At the HSE06+D3(BJ) level, HfSiO₄ (F4̄3m) shows a calculated band gap of 6.32 eV. When HfSiO4 (amorphous) is measured, the band gap is 6.0 eV.
According to HSE06, pyrargyrite (Ag3SbS3) (R3c) (at 2 GPa) has a calculated band gap of 1.41 eV. Measurements on Ag3SbS3 (R3c) at ambient pressure find a band gap of 1.77 eV (single crystal, thermal gap from intrinsic conductivity, conductivity vs temperature).
At the GW (G0W0 from PBE) level, Cd2SeTe (P3m1) (+1.6% biaxial strain in the (0001) plane) shows a calculated direct band gap of 0.864 eV.
At the r2SCAN level, Zr₂NbO₆ (P3̄m1) shows a DOS within ~0.2 eV of EF of 0.672 states/eV per atom.
According to WC, ordered Cd₀.₅Hg₀.₅S₀.₅Se₀.₅ (P3m1) has a mean atomic volume of 26.7 Å³ per atom.
At the r2SCAN level, Zr₄GeSb₇ (Pm) ((001)-plane biaxial strain: -0.8%) shows a length of lattice vector a of 7.274 Å, a b-axis lattice constant of 3.954 Å, a unit-cell parameter c of 9.707 Å, a ρ of 7.671 g/cm^3, an average distance from each atom to its closest neighbor of 2.933 Å and a min. Ge–1NN distance of 2.784 Å.
According to PBEsol, GaSn11 (Cm) has a mean atomic volume of 26.1 Å³ per atom.
According to optB88-vdW, MgZnO2 (Fd-3m) (remark: doubtful: it includes the strain energy of another functional's geometry) has a ΔE vs. R3̄m order of 0.257 meV atom⁻¹.
According to WC, ordered SrHf₀.₅Zr₀.₅O₃ (P4/mmm) has a formation energy from the elements of -3.50 eV atom⁻¹.
At the PBEsol level, VHfO₄ (Pc) (under an applied pressure of 4 GPa) shows a length of lattice vector a of 4.861 Å, a b-axis lattice constant of 4.815 Å, a unit-cell parameter c of 5.258 Å, a ρ of 7.969 g/cm^3, an average distance from each atom to its closest neighbor of 1.889 Å and a mean bond length between the V site and its 7 nearest neighbours of 2.094 Å.
According to MEAM (force field), wurtzite AlN (P63mc) (-1.6% biaxial strain in the (10-10) plane) has an energy relative to the unstrained structure of 4.666 meV atom⁻¹ and an average of the two in-plane principal stresses (tension taken as positive) of -4.262 GPa.
At the PBE+D3(BJ) level, MoHfS₄ (Pm) shows a mean atomic volume of 18.8 Å³ per atom.